DFT results

| Crystal | System | Theory | Remark | Result |
|---|---|---|---|---|
| InCp adsorbed on amorphous InGaZnO4 with 6.9 OH per nm² | coverage 0.86 per nm², intact | ωB97M-V//r²SCAN+rVV10 | not checked against measurements; partly dissociated, with a bond stretched by over 18%; one small patch, and a learned potential made the glass; the surface is metastable, as it has a lower form | adsorption energy (negative if bound) -0.93 eV |
| GaEt3 adsorbed on hydroxylated wurtzite ZnO(0001), with 5.6 bridging OH per nm² | coverage 0.92 per nm², intact | r²SCAN+rVV10 | not checked against measurements; the slab has an unscreened polarization field; at best metastable, as a reacted form is lower in r2SCAN+rVV10; a bond of the surface opens | adsorption energy (negative if bound) -1.90 eV |
| pyridine adsorbed on bare hexagonal La2O3(0001) | coverage 0.83 per nm², intact | ωB97M-V//r²SCAN+rVV10 | - | adsorption energy (negative if bound) -0.88 eV |
| ZrCl$_4$/Si(100)-(2×1)-H (one H bonded to each dimer atom) | coverage 0.85 per nm², intact | r²SCAN+rVV10 | not checked against measurements | adsorption energy (negative if bound) -0.47 eV |
| adsorbed Cr(CO)$_6$ on clean NiAl(110) | coverage 1.08 per nm², intact | r²SCAN+rVV10 | this method missed its lab check; at best metastable, as a reacted form is lower in r2SCAN+rVV10 | adsorption energy (negative if bound) -0.53 eV |
| SiCl4 adsorbed on α-quartz SiO2(10-10) with 7.6 vicinal silanols per nm² | coverage 0.76 per nm², intact | RPBE-D3//r²SCAN+rVV10 | the same calculation in r2SCAN+rVV10 missed its lab check | adsorption energy (negative if bound) -0.32 eV |
| OH adsorbed on amorphous HfO2 with 6.7 OH per nm² | coverage 0.84 per nm², intact | HSE06-D3//r²SCAN+rVV10 | not checked against measurements; one small patch, and a learned potential made the glass | adsorption energy (negative if bound) -1.37 eV |
| RuCp2 adsorbed on Ru(0001) precovered with 3.8 NH per nm² | 1.59 nm² cell | optB88-vdW//rev-vdW-DF2 | the same calculation in rev-vdW-DF2 missed its lab check on clean surfaces | adsorption energy (negative if bound) -0.87 eV |
| adsorbed Cl$_2$ on hydroxylated bixbyite-type Y$_2$O$_3$(111), 3.1 bridging OH/nm² | coverage 0.52 per nm², intact | HSE06-D3//r²SCAN+rVV10 | not checked against measurements; partly dissociated, with a bond stretched by over 18% | adsorption energy (negative if bound) -1.22 eV |
| SiMe4 adsorbed on Ir(111), with a quarter layer of O in fcc hollows (2×2) | coverage 0.98 per nm², intact | rev-vdW-DF2 | not checked against measurements | adsorption energy (negative if bound) -0.57 eV |
| EtOH adsorbed on fluorinated monoclinic ZrO2(-111), with 18.0 F per nm² | coverage 0.75 per nm², intact | HSE06-D3//r²SCAN+rVV10 | not checked against measurements; the surface is metastable, as it has a lower form; a bond of the surface opens | adsorption energy (negative if bound) -1.41 eV |
| N2O adsorbed on Pt(111) | - | rev-vdW-DF2 | this method missed its lab check | adsorption energy (negative if bound) -0.20 eV; formation energy (against NH3(g), H2O(g) and H2(g)) 4.19 eV |
| SiCl4 adsorbed on bare anatase TiO2(101) | coverage 0.86 per nm², intact | RPBE-D3//r²SCAN+rVV10 | not checked against measurements; at best metastable, as a reacted form is lower in r2SCAN+rVV10 | adsorption energy (negative if bound) -0.52 eV |
| CH$_3$CH$_2$I/Co(0001) adsorption system | - | rev-vdW-DF2 | this method missed its lab check | adsorption energy (negative if bound) -1.07 eV; formation energy (against CH4(g), HI(g) and H2(g)) 0.16 eV |
| Si(OEt)4 adsorbed on amorphous Al2O3 with 7.2 F per nm² | coverage 0.45 per nm², intact | HSE06-D3//r²SCAN+rVV10 | not checked against measurements; one small patch, and a learned potential made the glass; the surface is metastable, as it has a lower form | adsorption energy (negative if bound) -2.17 eV |
| SiMe4 adsorbed on β-Si3N4(0001) with 6.0 F and 6.0 NH per nm² | coverage 0.67 per nm², intact | RPBE-D3//r²SCAN+rVV10 | not checked against measurements | adsorption energy (negative if bound) -0.37 eV |